crystal, symmetry, functional, remark, volume [Å³/atom]
LiLaRhSi2, F222, HSE03, -, 17.6
ordered Mg0.25Cd0.75S0.5Se0.5, R3m, DFT-r2SCAN, -, 26.4
ordered FeSi0.75Ge1.25, C2, DFT-PBEsol, -, 15.5
GaCoGe, P4/nmm, DFT-r2SCAN, -, 14.2
ZnZr6Sb2, P-62m, DFT-r2SCAN, -, 22.0
Ga10CuFe3Ba2, Cm, DFT-HSE06, doubtful, 19.7
MgGeSbAs, I212121, DFT-HSE06, -, 27.8
Ca2Rh2SiGeN2, P21/m, DFT-PBEsol, -, 15.8